DFT-LDA predicts that S<sub>Cl</sub> (site 2 of 4) in AlGaCl<sub>4</sub> [P2<sub>1</sub>/c] (1 in every 16 substituted) (remark: doubtful: it includes the strain energy of another functional's geometry) has a substitution energy of 2.18 eV.